| formula | space group | case | method | remark | result |
|---|---|---|---|---|---|
| zirconium titanium selenide (ZrTiSe4) | #10 | (100) in-plane biaxial strain of -1% | PBE+D3(BJ) | - | density of electronic states g(E) within roughly 0.2 eV on either side of the Fermi level 0.229 states/eV per atom; energy relative to the unstrained structure 1.970 meV per atom; average in-plane stress (tensile positive) -1.318 GPa |
| niobium molybdenum sulfide (NbMoS4) | - | nanosheet, fixed NbMoSe4 cell | PBEsol | - | density of electronic states g(E) within roughly 0.2 eV on either side of the Fermi level 0.414 states/eV per atom |
| α-tin | #227 | - | PBE | doubtful | density of electronic states g(E) within roughly 0.2 eV on either side of the Fermi level 0.071 states/eV per atom |
| tungsten tin telluride (WSnTe4) | #156 | under 4.5 GPa pressure | rev-vdW-DF2 | doubtful: the result may have an error that comes from the set-up or the analysis | density of electronic states g(E) within roughly 0.2 eV on either side of the Fermi level 0.580 states/eV per atom |
| TaW2CN2 | #38 | - | PBE | - | density of electronic states g(E) within roughly 0.2 eV on either side of the Fermi level 0.337 states/eV per atom |
| silver lutetium germanide (AgLu2Ge2) | #127 | - | PBE | - | density of electronic states g(E) within roughly 0.2 eV on either side of the Fermi level 0.449 states/eV per atom |
| Ag5CuSn2 intermetallic | #25 | uniaxially strained by +1% along [010] | PW91 | - | density of electronic states g(E) within roughly 0.2 eV on either side of the Fermi level 0.283 states/eV per atom |
| niobium tungsten sulfide (NbWS4) | #187 | - | PBE | - | density of electronic states g(E) within roughly 0.2 eV on either side of the Fermi level 0.431 states/eV per atom |